DFT results

DFT-r2SCAN predicts that ZrTaB4 (R-3m, rhombohedral) has a bulk modulus of 266 GPa.
DFT-HSE06 gives spinel magnesium orthogermanate a calculated least direct gap of 5.25 eV, a calculated band gap with spin-orbit coupling of 5.24 eV, a density of 4.39 g/cm³ and an energy above competing phases of -14 meV/atom. When it is measured, the density is 4.38 g/cm³ (spinel). When Mg2GeO4 (spinel, Fd-3m) is measured, the optical gap is 5.1 eV (film, spectroscopic ellipsometry).